DFT results

When orthorhombic MnPt (Pnma) is calculated with DFT-r2SCAN, the enthalpy of formation is -0.64 eV/atom.
When MgP2 (P41212) is calculated with DFT-r2SCAN, the enthalpy of formation is -0.48 eV/atom.
When luzonite Ga$_{0.75}$Al$_{0.25}$As (P$\bar{4}$3m) is calculated with DFT-r2SCAN, the enthalpy of formation is -0.49 eV/atom.
When orthorhombic Y$_{5}$Ni$_{3}$ (Cmcm) is calculated with DFT-r2SCAN, the enthalpy of formation is -0.26 eV/atom.
When PdAlIrSiTe2 (P21/c) is calculated with r2SCAN+rVV10, the enthalpy of formation is -0.50 eV/atom.
We ran r2SCAN+U+rVV10 on TiO2-II (Pbcn) and found that its enthalpy of formation is -3.31 eV/atom. Experimentally, TiO2 (rutile, P42/mnm) has a formation enthalpy of -945 kJ/mol (298.15 K).
When orthorhombic Cu$_{3}$OCl (Cmme) is calculated with r2SCAN+D4, the enthalpy of formation is -0.50 eV/atom.
When MgIn2SnN4 (Pmn21) is calculated with r2SCAN+rVV10, the enthalpy of formation is -0.35 eV/atom.
We ran DFT-r2SCAN on tetragonal TlSe$_{2}$ (I4/mcm) and found that its enthalpy of formation is -0.21 eV/atom.
We ran DFT-r2SCAN on orthorhombic MgZn$_{3}$As$_{3}$ (Imm2) and found that its enthalpy of formation is -0.29 eV/atom.
When monoclinic LiSr$_{3}$AlSb$_{2}$Se$_{2}$ (P2$_{1}$/c) is calculated with DFT-r2SCAN, the enthalpy of formation is -1.51 eV/atom.
When orthorhombic Ti$_{7}$Ga$_{2}$Sn$_{2}$B$_{8}$ (Pmn2$_{1}$) is calculated with DFT-r2SCAN, the enthalpy of formation is -0.85 eV/atom.
When triclinic (NH$_{4}$)$_{3}$NaSn$_{4}$F$_{12}$ (P1) is calculated with HSEsol, the enthalpy of formation is -1.60 eV/atom.
When rhombohedral Ba$_{2}$TiO$_{3}$(TeO$_{3}$) (R3) is calculated with DFT-r2SCAN, the enthalpy of formation is -2.65 eV/atom.
We ran DFT-r2SCAN on orthorhombic CaY$_{4}$Ge$_{4}$Te (Pmmn) and found that its enthalpy of formation is -1.10 eV/atom.
When orthorhombic Ru$_{3}$Ir$_{2}$ZnSi$_{4}$ (P2$_{1}$2$_{1}$2$_{1}$) is calculated with DFT-r2SCAN, the enthalpy of formation is -0.56 eV/atom.
We ran DFT-r2SCAN on tetragonal Cs$_{2}$BaZn$_{4}$Ga$_{4}$Sb$_{8}$O$_{32}$ (P$\bar{4}$) and found that its enthalpy of formation is -1.79 eV/atom.
When cubic Cu$_{6}$Ge$_{4}$Si$_{6}$P$_{12}$S (I$\bar{4}$3m) is calculated with r2SCAN+rVV10, the enthalpy of formation is -0.20 eV/atom.
We ran HSE06+D3 on CsBeSbSiTe2 (P2221) and found that its enthalpy of formation is -0.21 eV/atom.
We ran DFT-r2SCAN on orthorhombic NbPd (Pnma) and found that its enthalpy of formation is -0.17 eV/atom.
When tetragonal Ta$_{16}$Ru$_{7}$ (I4/mmm) is calculated with DFT-r2SCAN, the enthalpy of formation is -0.30 eV/atom.
We ran DFT-r2SCAN on cubic V$_{3}$Pd$_{25}$In$_{4}$ (Fm$\bar{3}$m) and found that its enthalpy of formation is -0.32 eV/atom.
We ran DFT-r2SCAN on tetragonal ThPd$_{2}$ (I4/mmm) and found that its enthalpy of formation is -0.91 eV/atom.
When ZrNi4P2 (P42/mnm) is calculated with DFT-r2SCAN, the enthalpy of formation is -0.85 eV/atom.